Calculated properties

When interstitial Ni in Ba3Nb16O23 [Cmmm] is calculated with r²SCAN, the binding energy of one added Ni atom is -3.19 eV, the volume that one added Ni atom takes up is 8.5 Å³ and the change of the cell's net moment with one Ni atom added is 1.01 μB. We ran r2SCAN+rVV10 on rhombohedral Co<sub>3</sub>Ga<sub>2</sub>Ge<sub>2</sub> [R-3m, rhombohedral] and found that its net moment is 0.0 μB per atom. When trigonal Bi<sub>4</sub>CdSe<sub>7</sub> [P-3m1, trigonal] is calculated with HSE, the calculated least direct gap is 0.89 eV. When orthorhombic Ti<sub>2</sub>Co<sub>3</sub>Pt<sub>3</sub> [Pmmm, orthorhombic] is calculated with r²SCAN, the largest atomic moment is 1.65 μB, the magnetisation is 0.29 T, the size of the spin polarisation at Fermi level is 81 % and the lead of parallel spins over the best other order is 54 meV per magnetic atom.